First-principles data

Calculations on a Sr atom occupying a Ba lattice site (Sr_Ba) in Ba4O3 (space group P-43m) (1 in 16) with vdW-DF3-opt1 yield a ΔE_sub of -0.16 eV.
Calculations on Be substituting for Sn in MnSn2 (space group I4/mcm) (1 in 16) with mBEEF (remark: doubtful: it includes the strain energy of another functional's geometry) yield a ΔE_sub of 1.24 eV.